At the DFT (r2SCAN) level, tetragonal PdNiBaAs2 in I-4m2 shows a ħω_p of 4.33 eV, a Fermi-surface rms average of vF of 4.75 ×10⁵ m/s, a bulk resistivity × electron mean free path of 13.0 ×10⁻¹⁶ Ω m², a min. plasma freq. of 2.40 eV, a Drude plasma energy (maximum over directions) of 5.02 eV and a figure of merit ρλ along the optimal transport axis of 9.86 ×10⁻¹⁶ Ω m². At the DFT (r2SCAN) level, monoclinic Pd4Zr3P4 in Pm shows a ħω_p of 1.20 eV, a Fermi-surface rms average of vF of 2.87 ×10⁵ m/s, a bulk resistivity × electron mean free path of 107 ×10⁻¹⁶ Ω m², a min. plasma freq. of 0.99 eV, a Drude plasma energy (maximum over directions) of 1.44 eV and a figure of merit ρλ along the optimal transport axis of 84.7 ×10⁻¹⁶ Ω m². According to DFT (r2SCAN), ScZrB24 in R-3m has a ħω_p of 5.23 eV, a Fermi-surface rms average of vF of 9.64 ×10⁵ m/s, a bulk resistivity × electron mean free path of 17.6 ×10⁻¹⁶ Ω m², a min. plasma freq. of 4.75 eV, a Drude plasma energy (maximum over directions) of 5.46 eV and a figure of merit ρλ along the optimal transport axis of 16.3 ×10⁻¹⁶ Ω m². According to DFT (r2SCAN), tetragonal Sn2InMg in P4/mmm has a ħω_p of 9.06 eV, a Fermi-surface rms average of vF of 13.1 ×10⁵ m/s, a bulk resistivity × electron mean free path of 8.38 ×10⁻¹⁶ Ω m², a min. plasma freq. of 8.05 eV, a Drude plasma energy (maximum over directions) of 9.53 eV and a figure of merit ρλ along the optimal transport axis of 7.74 ×10⁻¹⁶ Ω m². According to DFT (r2SCAN), tetragonal RhFe3 in P4/mmm has a ħω_p of 5.30 eV, a Fermi-surface rms average of vF of 6.64 ×10⁵ m/s, a bulk resistivity × electron mean free path of 14.1 ×10⁻¹⁶ Ω m², a min. plasma freq. of 5.17 eV, a Drude plasma energy (maximum over directions) of 5.36 eV and a figure of merit ρλ along the optimal transport axis of 13.5 ×10⁻¹⁶ Ω m². At the DFT (r2SCAN) level, Ca4Pd3Zn in Pmm2 shows a ħω_p of 3.73 eV, a Fermi-surface rms average of vF of 5.22 ×10⁵ m/s, a bulk resistivity × electron mean free path of 20.5 ×10⁻¹⁶ Ω m², a min. plasma freq. of 3.14 eV, a Drude plasma energy (maximum over directions) of 4.44 eV and a figure of merit ρλ along the optimal transport axis of 15.1 ×10⁻¹⁶ Ω m². According to DFT (r2SCAN), hexagonal IrLa6Ge2 in P-62m has a ħω_p of 2.40 eV, a Fermi-surface rms average of vF of 2.24 ×10⁵ m/s, a bulk resistivity × electron mean free path of 20.7 ×10⁻¹⁶ Ω m², a min. plasma freq. of 2.37 eV, a Drude plasma energy (maximum over directions) of 2.42 eV and a figure of merit ρλ along the optimal transport axis of 20.6 ×10⁻¹⁶ Ω m². According to DFT (r2SCAN), rhombohedral ordered LaIn0.25Ga0.75 in R-3m has a ħω_p of 3.39 eV, a Fermi-surface rms average of vF of 5.23 ×10⁵ m/s, a bulk resistivity × electron mean free path of 26.4 ×10⁻¹⁶ Ω m², a min. plasma freq. of 3.28 eV, a Drude plasma energy (maximum over directions) of 3.45 eV and a figure of merit ρλ along the optimal transport axis of 25.4 ×10⁻¹⁶ Ω m².